First-principles data

formula	theory	remark	work of separation [J/m^2]
P63/mmc Cr2AlC(0001) on P63/mmc CaIn2P2(0001)	r2SCAN+rVV10	this method failed a lab check: work of separation	2.66